First-principles data

We ran DFT-PBE on Mo₇P (#200) and found that its net spin moment is 0.00 Bohr magnetons per atom.

When Na₂ZrBr₆ (#14) is calculated with DFT-r2SCAN, the density is 3.79 g/cm^3, the energy relative to competing phases is -11 meV/atom and the atomization energy per atom is 3.47 eV/atom.